Computed values

cubic Ti2MoPb (110) surface (Fm-3m)
functional: DFT (r2SCAN)
work function: 4.28 eV